Calculated properties

compound	functional	stretched C-H bond length in the TS geometry (bond breaking) [Å]	magnitude of the imaginary frequency at the transition state in the rigid-slab approximation [1/cm]	net Bader charge on the adsorbate in the activated complex [e]	ZPE correction to Ea,fwd [eV]
the reaction CH2NH2* → CHNH2* + H* on Ru(10-15)	rev-vdW-DF2	1.59	856	-0.16	-0.15